Computed values

[DD-PBE0 on HSE06 geometries] α-quartz germanium(IV) oxide, Hf_{Ge}–Hf_{Ge} pair, charge +1, spin 1/2, about C1 symmetry, nucleus: Ge with 4 O at 1.73 to 1.74 Å, 3.36 Å from the atom with the most spin (remark: a lower, rearranged state exists; the sign means little, as η is near 1): quadrupole coupling eQVzz/h of ⁷³Ge = -17.0 MHz